Simulation summary

PBEsol predicts that Sb in No. 139 has an average DOS within approximately ±0.2 eV of the Fermi level of 0.670 states/eV per atom and a mean Fermi velocity ⟨v<sub>F</sub>⟩ of 14.04 10⁵ m/s.

HSEsol gives Nb4N5 in I4/m (-0.8% biaxial strain in the (001) plane) an average DOS within approximately ±0.2 eV of the Fermi level of 0.142 states/eV per atom, an E<sub>strain</sub> of 3.064 meV per atom and an average in-plane normal stress (+ tensile, − compressive) of -5.797 GPa.

SCAN predicts that Hf<sub>2</sub>Cr<sub>3</sub>Mn in No. 166 has an average DOS within approximately ±0.2 eV of the Fermi level of 0.608 states/eV per atom.

LAK predicts that Hf<sub>2</sub>GaN in No. 194 has an average DOS within approximately ±0.2 eV of the Fermi level of 0.286 states/eV per atom.

r²SCAN+SOC predicts that RhPt<sub>3</sub> in No. 221 has an average DOS within approximately ±0.2 eV of the Fermi level of 1.565 states/eV per atom.

TPSS gives MgSc<sub>2</sub>Ga in No. 225 an average DOS within approximately ±0.2 eV of the Fermi level of 0.699 states/eV per atom and a mean Fermi velocity ⟨v<sub>F</sub>⟩ of 2.746 10⁵ m/s.

optB86b-vdW gives InZn in No. 59 an average DOS within approximately ±0.2 eV of the Fermi level of 0.360 states/eV per atom and a mean Fermi velocity ⟨v<sub>F</sub>⟩ of 11.99 10⁵ m/s.

optB88-vdW predicts that In<sub>4</sub>NAs<sub>3</sub> in No. 25 has an average DOS within approximately ±0.2 eV of the Fermi level of 0.048 states/eV per atom.

TASK gives TiMoCu in No. 129 ((100) in-plane biaxial strain of -0.75%) an average DOS within approximately ±0.2 eV of the Fermi level of 0.456 states/eV per atom.

vdW-DF-cx predicts that TaNbCo6 in Fm-3m (+3% biaxial strain in the (110) plane, other dimensions held) has an average DOS within approximately ±0.2 eV of the Fermi level of 1.096 states/eV per atom, an E<sub>strain</sub> of 37.21 meV per atom and an average in-plane normal stress (+ tensile, − compressive) of 16.32 GPa.

HSE06 predicts that LaSc2Si3 in P4/mmm (on the lattice of LaSc2Al3) has an average DOS within approximately ±0.2 eV of the Fermi level of 0.578 states/eV per atom.

LDA (VWN) predicts that Sc2Se in I4/mmm (on the lattice of Sc2Te) has an average DOS within approximately ±0.2 eV of the Fermi level of 1.021 states/eV per atom.

PBEsol gives Mo<sub>5</sub>Pt<sub>3</sub> in No. 65 an average DOS within approximately ±0.2 eV of the Fermi level of 0.734 states/eV per atom, a modulus of rigidity (Hill average) of 139.5 GPa, a Hill-averaged Young's modulus of 361.7 GPa, a Hill-averaged Poisson ratio of 0.296, a speed of sound (longitudinal, polycrystalline) of 5.722 km/s and a transverse sound velocity v<sub>t</sub> of the polycrystalline aggregate of 3.078 km/s.

AM05 gives Ge<sub>4</sub>C in No. 160 ((0001) in-plane biaxial strain of +2%) an average DOS within approximately ±0.2 eV of the Fermi level of 0.109 states/eV per atom.

PBEsol gives BaCaZn<sub>2</sub>Ge<sub>2</sub> in No. 164 (constrained to the BaCaZn<sub>2</sub>Sn<sub>2</sub> lattice) (remark: doubtful: it relaxed to a cell whose proportions differ from the given one's by over 8%) an average DOS within approximately ±0.2 eV of the Fermi level of 0.221 states/eV per atom.

PBEsol predicts that LaPdHgGa2 in I-4m2 has an average DOS within approximately ±0.2 eV of the Fermi level of 0.629 states/eV per atom, a modulus of rigidity (Hill average) of 31.09 GPa, a Hill-averaged Young's modulus of 84.05 GPa, an elastic constant C<sub>11</sub> of 131.9 GPa, an elastic constant C<sub>12</sub> of 61.06 GPa and an elastic constant C<sub>13</sub> of 83.94 GPa.

PBEsol predicts that Heusler NbNi<sub>2</sub>Ga has an average DOS within approximately ±0.2 eV of the Fermi level of 0.608 states/eV per atom, a mean Fermi velocity ⟨v<sub>F</sub>⟩ of 3.217 10⁵ m/s, a direction-averaged ω<sub>p</sub> of 3.783 eV and a product of resistivity and electron mean free path, averaged over directions of 12.78 10⁻¹⁶ Ω m².

OFR2 gives TaTi<sub>2</sub>C in No. 194 (constrained to the TaMo<sub>2</sub>C lattice) an average DOS within approximately ±0.2 eV of the Fermi level of 0.854 states/eV per atom.

HSE06 predicts that Ir<sub>2</sub>GaAl in No. 123 has an average DOS within approximately ±0.2 eV of the Fermi level of 0.192 states/eV per atom and a mean Fermi velocity ⟨v<sub>F</sub>⟩ of 5.390 10⁵ m/s.

PBEsol gives Ir<sub>6</sub>SiGe in No. 121 (uniaxial [001] strain of +1.5%) an average DOS within approximately ±0.2 eV of the Fermi level of 0.551 states/eV per atom, an E<sub>strain</sub> of 3.609 meV per atom and a uniaxial stress σ (positive in tension) of 5.451 GPa.

LDA (VWN) gives ScAgPdIn in No. 119 (constrained to the ScIrPdIn lattice) an average DOS within approximately ±0.2 eV of the Fermi level of 0.518 states/eV per atom and a mean Fermi velocity ⟨v<sub>F</sub>⟩ of 4.759 10⁵ m/s.

LDA predicts that CoPt<sub>4</sub>Ni in No. 123 (uniaxial [100] strain of +2.25%) has an average DOS within approximately ±0.2 eV of the Fermi level of 1.453 states/eV per atom, a spin polarization near the Fermi level of -30.04 % and a maximum site-projected spin moment of 1.856 Bohr magnetons.

PBEsol predicts that Sc<sub>3</sub>GeTe<sub>2</sub> in No. 71 (constrained to the Sc<sub>3</sub>SiTe<sub>2</sub> lattice) has an average DOS within approximately ±0.2 eV of the Fermi level of 0.391 states/eV per atom.

WC predicts that TaCuAl<sub>2</sub> in No. 123 (constrained to the TaCuGa<sub>2</sub> lattice) has an average DOS within approximately ±0.2 eV of the Fermi level of 0.253 states/eV per atom and a mean Fermi velocity ⟨v<sub>F</sub>⟩ of 6.537 10⁵ m/s.